First-principles data

At the r2SCAN with semicore states level, an O atom (bonded to 1 In, 1 Ga and 1 Zn at 1.84 to 2.15 Å) in amorphous InGaZnO4 (defect-free, quenched sample 1) (remark: such values missed their lab check; a learned potential made the glass) shows a ¹⁷O quadrupolar coupling constant C_Q of 4.86 MHz.